At the rev-vdW-DF2 level, a chemisorbed N atom on acac-modified Ir(111) (ligand density 3.1 nm⁻²) (1.61 nm² cell, acac: acetylacetonate) (remark: the layer rearranges into a lower form than its reference; the search may have missed a lower arrangement of the layer) shows a nearest surface Ir distance from adsorbate N of 1.93 Å.